Computed values

[DFT (r2SCAN)] Ge-doped InGaZnO4 (R3m, 6.25% of Ga sites, 7.7×10²⁰ cm⁻³), crystal with Ga and Zn in separate layers, periodic array of neutral dopants, at the undoped r2SCAN lattice, no spin-orbit coupling (remark: not checked against measurements): band velocity at EF normalised to the undoped value after correction for band folding by the dopant array = 1.01, spectral weight of the unfolded band at the Fermi surface = 98 %, Ge band character at EF = 2.1 %, percentage contribution of the replaced atom to the undoped band at the Fermi level = 1.0 %
[HSE06-D3(BJ)//r²SCAN+rVV10 with a CCSD(T) cluster correction] non-crystalline SiO2 carrying 4.1 Si-CH3 moieties per nm², etch step (*O)3Si(CH3) + HCl(g) → (*O)3SiCl + CH4(g) (HCl replacing CH3), at the Si that starts bonded to O at 1.61, O at 1.64, O at 1.66 and C at 1.84 Å, whose 1.84 Å bond breaks, 1.45 nm² cell (remark: not checked against measurements; one patch of a glass that a learned potential made; one site of one small amorphous model): adsorption energy ΔE_ads of the unreacted species (more negative = more strongly bound) = -0.36 eV
[DFT (r2SCAN)] HP-LaPdSn, r2SCAN structure: (ρ₀λ)_a, constant mean free path = 76.0 ×10⁻¹⁶ Ω m², ρ₀λ product along c (constant mean free path approximation) = 25.6 ×10⁻¹⁶ Ω m², product of bulk resistivity and electron mean free path ρ0λ (constant λ, conductivity averaged over directions) = 45.9 ×10⁻¹⁶ Ω m²
[DFT (PBEsol)] perovskite phase of SmAlO3, stress-free, space group Pnma, pseudocubic axes a ≤ b ≤ c, single domain at 0 K and fixed strain: static dielectric constant along a = 18.1, b-axis static k value = 19.6, zero-frequency relative permittivity for E ∥ c = 19.6
[RPBE] silicon [Fd-3m], ordered alloy with In on 1 of 16 Si sites, neutral Si15In cell of symmetry F-43m, in tension along [111], other stresses relaxed: true stress at 15% elongation = 14.9 GPa, true stress at 16.4% elongation = 15.1 GPa, true stress at 17.5% elongation = 15.0 GPa, true stress at 18.1% elongation = 14.7 GPa, true stress at 18.8% elongation = 14.3 GPa, true stress at 20% elongation = 13.7 GPa
[rev-vdW-DF2] MoOBr2 on Mo(110) with 8.9 preadsorbed C atoms per nm², 1.12 nm² cell (remark: the surface itself rearranges; the layer rearranges into a higher form than its reference, and a lower one may exist; an adsorbed state may be short-lived; the layer has a lower arrangement that the search missed; may include a further rebuilding of the surface): shortest Mo(adsorbate)–Mo(surface) bond length = 2.49 Å, shortest interfacial Br–Mo bond, adsorbate Br to surface Mo = 2.55 Å, shortest interfacial O–Mo bond, adsorbate O to surface Mo = 1.84 Å, r_max(Mo–Br), adsorbate-internal bonds = 2.93 Å, Mo-O bond length of the adsorbed species = 2.09 Å
[rev-vdW-DF2] clean α-Al2O3(0001) surface, ordered monolayer of the thiol C11H24S (R-SH → RS* + H*, R = undecyl, H* on a surface anion), 2.56 molecules per nm², 1 per cell (remark: this kind of calculation missed its lab check; such tilts were far too large): tilt angle of the tails relative to the surface normal = 62 °
[LAK + Landauer transport] 93-degree asymmetric boundary joining the (-1 -1 0) and (1 4 -3) faces of two FeB-type TiSi grains (remark: the same calculation in r2SCAN missed its lab check on pure metals' clean boundaries; a lower structure may exist; may not be converged): specific resistance = 5.78 fΩ m², ⟨R⟩ for electrons impinging from the (-1 -1 0) grain = 58.0 %, ⟨R⟩ for electrons impinging from the (1 4 -3) grain = 58.6 %, G/A (Landauer) = 0.1009 ×10¹⁵ S/m²
[HSE06 on r²SCAN+rVV10 geometries] ZrO2:Lu,Nb (3.12 and 3.12 cat%, respectively) in the monoclinic P21/c phase, stress-free, one quasi-random Zr30LuNbO64 cell (remark: not checked against measurements): E_HOMO − E_HOMO(polar Pca2_1 phase), anion-aligned = -0.01 eV, lowest unoccupied level relative to that of the polar Pca21 phase, aligned at the anions = -0.08 eV
[r²SCAN+rVV10] free-standing rutile (P42/mnm) SnO2(001) slab with 7 cation layers, bare (remark: not checked against measurements): mean cation–anion bond length in cation layer 1 (numbered from the surface, average of the two faces) = 1.977 Å, mean cation–anion bond length in cation layer 2 (numbered from the surface, average of the two faces) = 2.088 Å, mean cation–anion bond length in cation layer 3 (numbered from the surface, average of the two faces) = 2.056 Å, mean cation–anion bond length in cation layer 4 (numbered from the surface, average of the two faces) = 2.070 Å
[hybrid DFT (HSE06)] Cl_O defect in amorphous In2O3, at an O site originally bonded to In at 2.12 Å, In at 2.15 Å, In at 2.17 Å, In at 2.47 Å (remark: a learned potential made the glass; not checked against measurements; one site in one model): incorporation energy of ½Cl2 into the O vacancy (initial charge 0, final charge +1, Fermi energy at the CBM, negative if exothermic) = -2.05 eV, incorporation energy of ½Cl2 into the O vacancy (initial charge +2, final charge +1, Fermi energy at the CBM, negative if exothermic) = -1.27 eV
[HSE06 on r²SCAN geometries] amorphous oxide with a metal composition of In:Ga:Zn = 1:4:1, O atom (neighbours Ga at 1.82 Å (which has 3 O), Ga at 1.85 Å (4 O), Zn at 2.10 Å (5 O); 3.15 Å from the defect) at an O vacancy (charge +1; the missing O was bonded to 3 Ga; nearest metals Ga at 1.7 Å, Ga at 1.9 Å, Ga at 2.6 Å, Zn at 3.4 Å and Ga at 3.4 Å) (remark: a learned potential made the glass; this form is never the stable one in HSE06): s contribution to the local spin moment in the PAW sphere = 0.002 electrons, p-orbital spin population in the atom's PAW sphere = 0.066 electrons
[ωB97M-V//ωB97X-D3(BJ)] gaseous SO2F, name: fluorodioxosulfur: oxygen 2p content of the orbital containing the added electron in the relaxed negative ion = 55 %, sulfur 3p content of the orbital containing the added electron in the relaxed negative ion = 15 %, sulfur 3s content of the orbital containing the added electron in the relaxed negative ion = 15 %, fluorine 2p content of the orbital containing the added electron in the relaxed negative ion = 9 %, contribution from outside the free atoms' occupied shells to the extra electron's orbital in the optimised anion = 6 %, RMS radius of the excess-electron orbital in the relaxed anion = 1.6 Å
[rev-vdW-DF2] reaction Al(EtCp)(CH3)2* → Al(EtCp)(CH3)* + CH3* on Al-terminated RuAl(100): Al-C bond length in the transition state (breaking bond) = 3.56 Å, ν‡ (magnitude of the imaginary frequency, fixed slab) = 210 cm-1, net Bader charge of the adsorbate at the transition state = -0.53 e, ΔZPE‡ (forward) = 0.02 eV
[DFT (r2SCAN)] CaPd5 [P6/mmm], r2SCAN structure: (ρ₀λ)_a, constant mean free path = 12.2 ×10⁻¹⁶ Ω m², ρ₀λ product along c (constant mean free path approximation) = 6.70 ×10⁻¹⁶ Ω m², product of bulk resistivity and electron mean free path ρ0λ (constant λ, conductivity averaged over directions) = 9.60 ×10⁻¹⁶ Ω m²
[r²SCAN+rVV10] NH on unpassivated NiAl(110), coverage 1.08 per nm², intact (remark: this method missed its lab check): ΔE_ads (negative means binding) = -4.76 eV
[rev-vdW-DF2] the reaction CHNC(CH3)NC* + O* → CNC(CH3)NC* + OH* on Rh(111) (remark: this method missed its lab check): barrier height from the separately adsorbed reactants = 1.50 eV
[ωB97M-V//ωB97X-D3(BJ)] dissociation of gaseous SiF3(NiPr2)⁺ into SiF2(NiPr2) and F⁺ (remark: not checked against measurements): dissociation energy D_0 = 15.97 eV
[HSE06 on r²SCAN geometries] non-crystalline InGaZnO4, O atom (bonded to 2 In and 2 Zn; 2.82 Å from the defect) at an O vacancy (charge 0; the missing O was bonded to 1 In, 1 Ga and 2 Zn; nearest metals In at 1.7 Å, Zn at 1.9 Å, Zn at 2.1 Å, Ga at 2.6 Å and In at 3.3 Å) (remark: such values missed their lab check; a learned potential made the glass): ¹⁷O C_Q = 3.90 MHz
[PBEsol on rescaled r²SCAN geometries] cubic iridium [Fm-3m], free-standing 0.67 nm thick (111) film, 3 atomic layers, with 7.8 N atoms/nm² adsorbed in an ordered layer on the top face, 300 K, current along [10-1] (remark: not checked against measurements): conductance per unit width in the ballistic limit (Fermi energy shifted by -0.2 eV) = 12.2 G₀/nm, conductance per unit width in the ballistic limit (Fermi energy shifted by -0.1 eV) = 12.1 G₀/nm, conductance per unit width in the ballistic limit (Fermi energy shifted by +0.1 eV) = 11.3 G₀/nm, conductance per unit width in the ballistic limit (Fermi energy shifted by +0.2 eV) = 11.0 G₀/nm
[one-shot HSE06 on r²SCAN+rVV10 orbitals and geometries] a free-standing (101) film of 6 cation layers cut from polar orthorhombic (Pca21) HfO2, polar axis c, with 3 H2O taken up on each face and 1 × (H⁺ taken off on the positive face and H⁺ added on the negative face) per 36 Å² cell (remark: not checked against measurements; sensitive to the arrangement of H; the k-mesh can miss a band edge): electron affinity χ of the positively poled surface, referenced to the bulk conduction band minimum = -0.02 eV, χ (bulk CBM, P⁻ surface) = 0.17 eV
[rev-vdW-DF2] reaction Ni(dmap)2* + H* → Ni(dmap)* + Hdmap* on Ni(111), Hdmap: 1-dimethylamino-2-propanol, dmap: 1-dimethylamino-2-propoxide (remark: this method missed its lab check; the saddle is only one stage's, and another may be higher; DFT didn't follow the whole path): barrier height from the separately adsorbed reactants = 0.95 eV
[B3LYP-D4/C-PCM] the first transition state in the aqueous cleavage of the Si-O bond of SiF3-OGe(OH)3 (a cluster model of SiGe's oxide) by H3PO4, 3 further explicit waters, etchant at 1 mol/L, associative path; at this point: Si-O forms: length of the Si–O bond to the leaving group = 1.603 Å, magnitude of the imaginary frequency ν‡ = 111 cm-1, bond-forming Si–O distance = 2.309 Å, angle between the forming bond and the leaving-group bond = 82 °
[DFT (r2SCAN)] O_i defect in amorphous In-Ga-Zn oxide, cation ratio In:Ga:Zn = 2:1:3, mean over sites (remark: a learned potential made the glass; not checked against measurements, and a related check on crystals missed): transition level ε(0/2-) measured from the VBM = 0.45 eV
[scalar-relativistic r²SCAN] homonuclear pair of neutral cadmium atoms in isolation, lowest electronic state found: energy of the HOMO with the atoms 2.4 Å apart = -4.57 eV, energy of the HOMO with the atoms 2.6 Å apart = -4.71 eV, energy of the HOMO with the atoms 2.8 Å apart = -4.84 eV, energy of the HOMO with the atoms 3 Å apart = -4.97 eV
[transition-state theory on r²SCAN+rVV10] AlN(0001) with 3/4 ML NH2 and 1/4 ML NH3 on the top-layer Al atoms, reaction N-H* + Ru(acac)3 → N-Ru(acac)2* + Hacac (Ru(acac)3 = tris(acetylacetonato)ruthenium), 1.00 nm² cell, gas at 10 Pa (remark: this method missed its lab check on sticking probabilities; a higher saddle may lie on the way; crowded by its periodic images; the polar slab has an unscreened field): Arrhenius activation energy Ea with the adsorbed state as initial state, T = 250 °C = 1.22 eV, log10(A / s⁻¹) for the reaction from the adsorbed state at 250 °C = 11.9, log10(k/s⁻¹) from the adsorbed state at 250 °C = 0.2, lg(k_rev/s⁻¹), T = 250 °C = 11.1, log10 of the reaction probability at 250 °C = -12.7
[r²SCAN+rVV10] anatase TiO2, (101) film at +3% biaxial strain, space group C2/m, the ideal anatase cell's axes (remark: not checked against measurements): lattice parameter a = 3.701 Å, lattice constant b = 3.888 Å, lattice constant c = 9.758 Å, volume per f.u. = 35.09 Å³, maximum deviation of the cell angles from 90° = 2.0 °
[HSE06-D3(BJ)//r²SCAN+rVV10] NH2/NH-terminated β-Si3N4(0001) (6.0 NH2/nm², 6.0 NH/nm²), etch step (*N)2(*NH)SiF + HF(g) → (*N)2SiF2···*NH2 (HF adding across the Si-N back bond (to *NH); biaxially strained by +2%), 1.56 nm² cell (remark: r2SCAN+rVV10 missed its lab check on barriers): Ea (from the adsorbed state) = 1.14 eV, ΔETS vs. isolated reactants = 0.67 eV, ΔE‡_rev = 0.43 eV
[DD-r²SCAN] MgO [Fm-3m], Zr on Mg's site, in its lowest form at each charge (remark: not checked against measurements): transition level ε(+/0) measured from the VBM = 7.02 eV, pressure coefficient of ε(+1/0) − EV = 7 meV/GPa, d(EC − ET)/dp, +1/0 level = 58 meV/GPa
[r²SCAN with half a core hole] amorphous In-Ga-Zn oxide (In:Ga:Zn = 10:1:1), O atom (neighbours Zn at 1.99 Å (which has 5 O), In at 2.00 Å (5 O), In at 2.05 Å (5 O)), defect-free, quenched sample 2, 1 eV broadening, energy scale calibrated to ZnO's measured peak (remark: not checked against measurements; a learned potential made the glass): O K-edge XANES peak height (absolute cross section, peak 1 of 4) = 0.77 Mb, X-ray absorption cross-section σ at the 2nd of 4 O K-edge peaks = 0.75 Mb, peak absorption cross section σ_peak at the oxygen K edge (3rd peak out of 4) = 0.80 Mb, O K-edge absorption cross section at the 4th of 4 peaks = 0.67 Mb
[r²SCAN+rVV10] hydrogenated amorphous Si network (H12Si108) in which 10% of the atoms are H, one CH4 molecule, at one cell's lowest site, centred 2.51 Å from the nearest atom of the undisturbed glass, closest contact H to H 2.25 Å, at rest (remark: a learned potential made the glass): 13th highest harmonic normal-mode frequency of the gas species with the glass network fixed = 180 cm-1, 14th highest harmonic normal-mode frequency of the gas species with the glass network fixed = 130 cm-1
[DFT (r2SCAN)] non-crystalline In-Zn oxide of metal composition In:Zn = 1:2, O atom (bonded to 3 Zn; to 1 In and 3 Zn without the defect; 3.00 Å from the defect) at an O vacancy holding one H (charge -1; as H on metal; the missing O was bonded to 1 In and 2 Zn; nearest metals Zn at 1.8 Å, Zn at 2.0 Å, In at 2.2 Å, In at 3.2 Å and Zn at 3.3 Å) (remark: such values missed their lab check; a learned potential made the glass; it may ionize in a larger cell; metals trap two of the electrons, and in HSE06 such forms are almost never as stable as charge +1): ¹⁷O C_Q = 3.91 MHz, EFG asymmetry parameter η = 0.24